Computed values

Within DFT-PBEsol, TaNi2Al (Fm-3m) (-0.5% biaxial strain in the (001) plane) is found to have a min. optical phonon freq. at Γ (imag. as negative) of 126.4 1/cm.

Si3C2 (Cm) (+1.6% biaxial strain in the (001) plane, other dimensions held) was studied in DFT-r2SCAN (remark: without LO-TO splitting), where its ω_max(Γ) equals 904 1/cm.

the Hf-Li-Zn compound HfLiZn (P6̄m2, hexagonal) was studied in PET-OMat-S (machine-learned potential), where its c44 equals 26.59 GPa, its Hill-averaged Poisson ratio equals 0.258, its polycrystalline longitudinal sound velocity equals 3.819 km s⁻¹, its isotropic aggregate VS equals 2.180 km s⁻¹ and its Debye temperature from elastic constants equals 280.5 K.

the Pd-Pt-Au-Cu compound PdPtAuCu₂ (Cm, monoclinic) (P = 5 GPa) was studied in EAM (force field) (remark: without LO-TO splitting), where its ω_max(Γ) equals 213 1/cm.